crystal  system  method  remark  result
gas-phase dissociation RhCp(CO)(NMe3) → RhCp(CO) + NMe3  -  r²SCAN-D4//ωB97X-D3(BJ)  not checked against measurements; a ground state's spin is unsure  D_0 1.51 eV
gas-phase unimolecular decomposition of the MoO2Br2 cation to MoOBr2 + O⁺  -  ωB97M-V//ωB97X-D3(BJ)  not checked against measurements  reaction energy for dissociation at 0 K 8.52 eV
amorphous Si3N4, surface groups: 4.3 NH2/nm² + 4.3 NH/nm²  reaction [C5HF6O2]* + HfCp(NMe2)3 → NMe2* + [C5HF6O2]Hf(C5H5)(NMe2)2 (HfCp(NMe2)3 = (cyclopentadienyl)tris(dimethylamido)hafnium) at a full inhibitor layer of hexafluoroacetylacetone (enol) (bound by Hhfac + NH2* → C5HO2F6* + NH3; 1.7 per nm²), simulation cell cross-section 1.16 nm²  optB88-vdW//r²SCAN+rVV10  not checked against measurements; a higher saddle may lie on the way; its edge-sharing tetrahedra may be unusually reactive; one patch of a glass that a learned potential made; the slab has a lower form  ETS relative to the separated reactants 2.04 eV; activation barrier relative to the adsorbed state 2.96 eV
amorphous SiO2 with 4.1 OH per nm²  tricarbonyl(trimethylenemethane)ruthenium adsorbed on a full inhibitor layer of butanoic acid (bound by nPrCOOH + OH* → C4H7O2* + H2O; 3.4 per nm²), 1.45 nm² cell, gas at 10 Pa  transition-state theory on rev-vdW-DF2//r²SCAN+rVV10  not checked against measurements; one patch of a glass that a learned potential made; the slab has a lower form; with estimated vibrations  log10 of the equilibrium fractional coverage by the intact molecule at 250 °C, ignoring reactions -8.4
bare Ru(0001)  N atom (in C8H24N4Ta; bonded to 2 C and Ta, and to Ru of the surface; N-C 1.46 Å, N-Ta 2.32 Å, N-surface Ru 2.15 Å) of reacted Ta(NMe2)5 (split into C8H24N4Ta (on Ru) and C2H6N (on Ru)), coverage 0.99 per nm²  r²SCAN ΔSCF on r²SCAN+rVV10 geometries  its lab check passed, but had no case like this; other products may be lower  EB(N 1s) (EF = 0, calibrated to one experimental line) 398.52 eV
ZrCl4 on pristine cubic (bixbyite) Y2O3(111)  adsorbed without dissociation, 0.52/nm²  r²SCAN+rVV10  not checked against measurements  ΔE_ads (negative means binding) -3.91 eV
the gas-phase reaction Ru(EtCp)(dmpd) + NH3 → Ru(EtCp)(NH2) + Hdmpd  dmpd: 2,4-dimethylpentadienyl  transition-state theory on r²SCAN-D4//PBE0-D3(BJ)  not checked against measurements; the saddle lies below the separated products; the barrier from the reactants' complex may be much higher  log10 k_eff (s⁻¹) per molecule at 100 Pa co-reactant pressure and 200 °C -12.5; log10 k_eff (s⁻¹) per molecule at 100 Pa co-reactant pressure and 300 °C -8.5; log10 k_eff (s⁻¹) per molecule at 100 Pa co-reactant pressure and 400 °C -5.7
bare TiN(100) slab  inhibitor layer of methanesulfonic acid (bound by MeSO3H → CH3SO3* + ½ H2), simulation cell cross-section 1.78 nm²  r²SCAN+rVV10  this method missed its lab check on layers' densities and losses  reaction energy per molecule for raising the grafting density from 0 to 0.6 nm⁻² -3.04 eV; reaction energy per molecule for raising the grafting density from 0.6 to 1.1 nm⁻² -3.08 eV; reaction energy per molecule for raising the grafting density from 1.1 to 1.7 nm⁻² -3.08 eV; reaction energy per molecule for raising the grafting density from 1.7 to 2.2 nm⁻² -3.00 eV; reaction energy per molecule for raising the grafting density from 2.2 to 3.4 nm⁻² -2.95 eV; reaction energy per molecule for raising the grafting density from 3.4 to 3.9 nm⁻² -2.94 eV